DFT results

Crystal, Space group, System, Method, Remark, Result
the reaction CH3N(CH)CH2* → CH3N(C)CH2* + H* on Mo(110), -, -, rev-vdW-DF2, this method missed its lab check, transition-state energy relative to the adsorbed reactant 0.53 eV
Ti5Si3, P6_3/mcm, W_Si center, DFT (r2SCAN), -, atomic magnetic moment of tungsten 0.0 μ_B; Ω_rel 5.7 Å^3; nearest W–Ti separation 2.60 Å; nearest W–Si separation 2.78 Å
"In-Ga-Zn oxide (amorphous, 2:1:2 metal atomic ratio)", -, "Ga atom (bonded to 4 O; 3.67 Å from the defect) at an O vacancy (charge 0; the missing O was bonded to 1 In, 1 Ga and 1 Zn; nearest metals Zn at 1.7 Å, In at 1.8 Å, Ga at 2.4 Å, Zn at 2.9 Å and In at 3.2 Å)", DFT (r2SCAN), such values missed their lab check; a learned potential made the glass, quadrupole interaction constant C_Q of the ⁷¹Ga nucleus 18.1 MHz; EFG asymmetry parameter η 0.65
Cu, Fm-3m, "cleavage through a sheet of Si on Cu sites in the (111) plane, 4.52 Si per nm² or 1 per 4 primitive cells of the plane, neutral cell, cut between atomic planes 2.06 Å apart", DFT (r2SCAN), -, cohesive stress at a rigid separation of 0.25 Å 18.0 GPa; cohesive stress at a rigid separation of 0.45 Å 20.8 GPa; cohesive stress at a rigid separation of 0.65 Å 19.4 GPa; cohesive stress at a rigid separation of 0.9 Å 15.9 GPa; cohesive stress at a rigid separation of 1.4 Å 9.23 GPa; cohesive stress at a rigid separation of 2.2 Å 2.99 GPa
5-layer WSe2 slab with the stacking sequence AbA-BcB-AbA-BaB-AbA, -, "stacking listed bottom to top, anions in uppercase", optB86b-vdW, not checked against measurements, "ΔV (electrostatic potential averaged over atomic sites, layer 2 − layer 1, counted from the bottom) -39.2 mV; ΔV (electrostatic potential averaged over atomic sites, layer 3 − layer 2, counted from the bottom) 48.1 mV; ΔV (electrostatic potential averaged over atomic sites, layer 4 − layer 3, counted from the bottom) 0.5 mV; ΔV (electrostatic potential averaged over atomic sites, layer 5 − layer 4, counted from the bottom) -8.8 mV"
amorphous HfO2 surface with an OH density of 6.7 nm⁻², -, "inhibitor layer of imidazole (bound by imidazole + OH* → C3H3N2* + H2O), lateral cell area 1.19 nm², 0.8 molecules per square nanometre", r2SCAN+rVV10, one patch of a glass that a learned potential made, "average N-Hf bond length to the surface 2.19 Å; mean charge of a molecule's largest adsorbed fragment from Bader analysis -0.73 e; shift in the slab cell's dipole moment on inhibitor coverage, relative to the uninhibited surface (positive end towards vacuum counted as positive) -0.26 e Å"
bond scission in SiI3OH* yielding SiI2OH* + I* on hexagonal MoSi2(10-11) terminated by Si atoms, -, -, r2SCAN+rVV10//rev-vdW-DF2, the same calculation in rev-vdW-DF2 missed its lab check, "transition-state energy relative to the adsorbed reactant 0.71 eV; transition-state level on the energy profile, with the gas-phase reactant as zero -0.13 eV"
gas-phase dissociative electron attachment e⁻ + AlMe2(SMe) → AlMe(SMe)⁻ + CH3, -, -, r2SCAN-D4//ωB97X-D3(BJ), not checked against measurements, thermochemical reaction threshold ΔE(0 K) 1.99 eV
the gas-phase reaction CoCp2 + H2O → CoCp(OH) + CpH, -, -, ωB97M(2)//PBE0-D3(BJ), not checked against measurements; far from the other functionals; a ground state's spin is unsure, "molar enthalpy of reaction, Δ_rH_m, at 298 K 226.1 kJ mol⁻¹"
the aqueous cleavage of the Ge-H bond of GeH(GeH3)2-H (a cluster model of germanium) by F⁻, -, "no further explicit waters, etchant at 1 mol/L, direct path with no adduct", B3LYP-D4/C-PCM, "this method missed its lab check; rough, as its top isn't a saddle; with so few waters the separated reactants lie too high, so the etchant seems too reactive; ωB97M-V's barriers for Ge and SiGe are far above those from measured etch rates", "Gibbs free energy rise ΔG (25 °C, between the two barrier-defining points of ωB97M-V) 138.5 kJ mol⁻¹"
the gas-phase oxidative addition Ru(chd)(CO)2 + HCl → RuH(chd)Cl(CO)2, -, "chd: 1,3-cyclohexadiene", PBE0-D3(BJ)//ωB97X-D3(BJ), "the same calculation in ωB97M-V missed its lab check on activation energies; part of the path wasn't followed, so the barrier may be higher; a lower saddle may exist", 298 K enthalpy of the transition structure for elementary step 1 of 2 on the singlet PES relative to infinitely separated reactants -27.7 kJ mol⁻¹
gaseous GeHEt2, -, name: diethylhydridogermanium, ωB97M-V//ωB97X-D3(BJ), -, "Ge 4p weight in the excess-electron MO of the relaxed anion 63 %; Ge 4s weight in the excess-electron MO of the relaxed anion 17 %; C 2p weight in the excess-electron MO of the relaxed anion 10 %; H 1s weight in the excess-electron MO of the relaxed anion 7 %; r_rms (added-electron orbital, anion at its optimized geometry) 1.9 Å"
Si2N2O (amorphous), -, "reaction Si-O + HF → Si-F + H-O of one molecule with one Si-O bond, product state for one representative 1.61 Å bond, attacked Si coordinated to 3 O and 1 N, leaving O coordinated to 2 Si at 122° to that bond", r2SCAN+rVV10, a learned potential made the glass; the attacked bond doesn't fully break, internuclear distance r between the attacked silicon and the leaving oxygen 1.74 Å; distance of the molecule's fluorine atom from the attacked silicon atom 1.76 Å; internuclear distance r from the transferred H to the F of the attacking molecule 2.75 Å; distance between the leaving O and the transferred H 1.00 Å
amorphous Al2O3 surface with an OH density of 7.2 nm⁻², -, "reaction ZnEt2 → ZnEt* + Et* (ZnEt2 = diethylzinc), at a gas pressure of 10 Pa, in a 1.11 nm² simulation cell", transition-state theory on optB88-vdW//r2SCAN+rVV10, "r2SCAN+rVV10 missed its lab check on sticking probabilities; a higher saddle may lie on the way; a lower path may exist; one patch of a glass that a learned potential made; other bonds change too; the product can fall back, so it assumes a further step that takes 1 s; the product is barely a minimum; the slab has a lower form; with estimated vibrations", "common logarithm of the net per-site reaction rate in s⁻¹ at 150 °C, competition from other reactions ignored -16.7; common logarithm of the net per-site reaction rate in s⁻¹ at 250 °C, competition from other reactions ignored -16.3; common logarithm of the net per-site reaction rate in s⁻¹ at 350 °C, competition from other reactions ignored -15.9; common logarithm of the net per-site reaction rate in s⁻¹ at 450 °C, competition from other reactions ignored -15.7"
gaseous SiFBr2, -, name: dibromofluorosilyl radical, CCSD(T)//ωB97X-D3(BJ), not checked against measurements, first vertical ionization energy 9.09 eV; EA (vertical) 2.01 eV; EA_ad 2.98 eV; vertical detachment energy of the anion 3.76 eV
"H/Ru(0001) (1 ML, fcc hollow)", -, "F atom (bonded to 3 Ru of the surface; accepting an H bond from F) of reacted F2 (split into HF (with H from the slab, with no bond to the surface) and F (on Ru)), surface coverage 0.99 nm⁻²", PBEsol ΔSCF on r2SCAN+rVV10 geometries, not checked against measurements; other products may be lower, "F 1s BE shift vs. F bound to F in F2(g), with the adsorbate-free surface's work function added -8.50 eV"
"Si(100)-p(2×2) (clean, buckled dimers)", -, "band of the symmetric C-H stretch of CH3 bonded to Si (3 modes per cell) at the reacting site after the step SiMe3(NMe2) → SiMe3* + NMe2*, A_cell = 1.2 nm²", r2SCAN+rVV10, the product may have lower forms, intensity-weighted mean harmonic frequency 2998 cm^-1; band position with Morse anharmonic correction 2868 cm^-1; harmonic wavenumber ν̃ of the deuterated analogue (D instead of H) 2153 cm^-1
bare TiN(100) surface, -, "tricarbonyl(trimethylenemethane)ruthenium adsorbed on a full inhibitor layer of acetylacetone (enol) (bound by Hacac → C5H7O2* + ½ H2; 3.4 per nm²), slab cell with a surface area of 1.78 nm²", r2SCAN+rVV10, not checked against measurements; its electronic state is in doubt, non-dissociative adsorption energy (negative if bound) -0.46 eV
Co(0001) (clean) vs. a-SiO2 (4.1 OH nm⁻²), -, "initial uptake of bis(cyclopentadienyl)cobalt after the inhibitor acetylacetone (enol) (100 Pa; a full layer wherever it stays), precursor gas at 10 Pa", transition-state theory on r2SCAN+rVV10 (no better than guessing on published processes), "this method missed its lab check on sticking probabilities; first steps on ideal surfaces, not a film's selectivity; one patch of a glass that a learned potential made; the slab has a lower form; this approach missed its lab check on selectivity; uptake on Co(0001) may be too high", log10[uptake rate on Co(0001) / uptake rate on SiO2] at 150 °C -26.4; log10[uptake rate on Co(0001) / uptake rate on SiO2] at 250 °C -21.8; log10[uptake rate on Co(0001) / uptake rate on SiO2] at 350 °C -18.4
bare RuAl(110) surface, -, "surface Ru atom (bonded to H, 6 Al and 4 Ru; 0.1 Å above the adsorbate-free surface's top heavy atom) beside intact adsorbed SiMe4, surface coverage 1.00 nm⁻²", RPBE ΔSCF on r2SCAN+rVV10 geometries, "its lab check passed, but had no case like this", Ru 3d5/2 chemical shift referenced to the substrate's own Ru 3d5/2 line -0.08 eV
"slab model of the monoclinic Hf0.5Zr0.5O2 (011) surface (P21/c, free-standing, 4 cation layers)", -, "alternately stacked hafnium and zirconium planes, uncoated", HSE06 on r2SCAN+rVV10 geometries, not checked against measurements; the k-mesh can miss a band edge, "electron affinity E_vac − EC (bulk EC, avg. of both faces) 1.66 eV"
cyclo[CH(SiCl2)CHCHCHCH] adsorbed on Si-terminated C54-TiSi2(111), -, -, rev-vdW-DF2, -, Bader net charge Q_ads -0.45 e; work function change upon adsorption at one adsorbate per 1.36 nm² 0.18 eV; highest harmonic vibrational frequency of the adsorbate 3131 cm^-1
isolated system of one neutral manganese atom and one neutral silver atom, -, "unrestricted formalism, lowest electronic state obtained", scalar-relativistic r2SCAN, -, N↑ − N↓ at 0.25 Å separation 2; N↑ − N↓ at 0.3 Å separation 2; N↑ − N↓ at 0.35 Å separation 2; N↑ − N↓ at 0.4 Å separation 2; N↑ − N↓ at 0.45 Å separation 2; N↑ − N↓ at 0.5 Å separation 2
amorphous Si3N4 with 4.3×10¹⁴ cm⁻² NH2 and 4.3×10¹⁴ cm⁻² NH, -, "reaction N-H* + Ru(cymene)(chd) → N-Ru(cymene)(chd·H)* (Ru(cymene)(chd) = (1,3-cyclohexadiene)(p-cymene)ruthenium), slab cell with a surface area of 1.16 nm²", optB88-vdW//r2SCAN+rVV10, not checked against measurements; its edge-sharing tetrahedra may be unusually reactive; one patch of a glass that a learned potential made; the slab has a lower form, reaction energy from the separated reactants to the adsorbed products -0.52 eV
gaseous TiF4(AsH3), -, name: (arsine)tetrafluorotitanium, PBE0-D3(BJ)//ωB97X-D3(BJ), not checked against measurements, first vertical ionization energy 11.04 eV; adiabatic ionisation energy (cation relaxes to weakly associated fragments) 9.47 eV; EA (vertical) 0.56 eV; EA_ad 1.59 eV; vertical detachment energy of the anion 2.73 eV
the gas-phase reaction SbH2(OMe) → SbH + MeOH, -, -, ωB97M(2)//PBE0-D3(BJ), not checked against measurements; the products need a change of spin, one-step enthalpy of the transition state relative to the reactants at 298 K 195.7 kJ mol⁻¹
wurtzite AlN, P63mc, "Sb on Al's site, neutral, 1e20 defects/cm³", r2SCAN + T-matrix and Boltzmann transport, this method missed its lab check, average rate of phonon scattering by defects at 2 THz from bond-stiffness changes alone 2.8 ns⁻¹; average rate of phonon scattering by defects at 3 THz from bond-stiffness changes alone 29 ns⁻¹; average rate of phonon scattering by defects at 4 THz from bond-stiffness changes alone 270 ns⁻¹; average rate of phonon scattering by defects at 6 THz from bond-stiffness changes alone 110 ns⁻¹; average rate of phonon scattering by defects at 8 THz from bond-stiffness changes alone 100 ns⁻¹; average rate of phonon scattering by defects at 12 THz from bond-stiffness changes alone 86 ns⁻¹
an isolated pair of neutral V and Se atoms, -, "lowest electronic state found, spin-unrestricted", scalar-relativistic LDA, unlike r2SCAN's, N↑ − N↓ at 1 Å separation 1; N↑ − N↓ at 1.1 Å separation 1; N↑ − N↓ at 1.2 Å separation 3
interstitial H near the interface of SiO2 on the polar faces of 4H-SiC, -, "7.0 Å into the 4H-SiC from interface 2, the C face, (000-1), of 4H-SiC against SiO2, bonded to 1 C + 1 Si at charge +1, bonded to 4 Si at charge -1", hybrid DFT (HSE06), one site in one model; this method missed its lab check, U_eff (q = 0) -1.39 eV
the reaction Rh(C2H4)2(Cp)* + O* → Rh(C2H4)2* + cyclo[CH(O)CHCHCHCH]* on Rh(111), -, -, harmonic transition-state theory on RPBE//rev-vdW-DF2, "the barrier may be too low, as DFT didn't follow the whole path; only an estimate, as no saddle converged", "lg(k_rev/s⁻¹) at 300 °C, site-normalised, unit coverages -1.6"
La2Si2O7 (amorphous), -, "reaction La-O + H2O → La-OH + H-O of one molecule with one La-O bond, one representative site: d(La–O) = 2.64 Å, attacked La neighbors 8 O, leaving O neighbors 1 Si + 3 La, ∠La–O–X = 94°, 98°, 113° from this bond", PBE0-D3(BJ) on r2SCAN+rVV10 geometries, the same calculation in r2SCAN+rVV10 missed its lab check on reaction energies; a learned potential made the glass; other bonds change too; the search is unsure in glasses with a metal; the attacked bond doesn't fully break, "energy change on reaction, starting from the free gas and the gas-free glass (negative when favoured) -0.23 eV"
isolated system of one neutral cobalt atom and one neutral rhodium atom, -, "collision treated classically, repulsive wall only, lowest state found, as a function of relative translational energy", scalar-relativistic CCSD(T), "not checked against measurements; a point of its curve is missing; less sure, as one determinant describes the pair poorly", momentum-transport cross section for collisions at 100 eV 3.74 Å²; momentum-transport cross section for collisions at 300 eV 2.41 Å²; momentum-transport cross section for collisions at 1000 eV 1.37 Å²; momentum-transport cross section for collisions at 3000 eV 0.749 Å²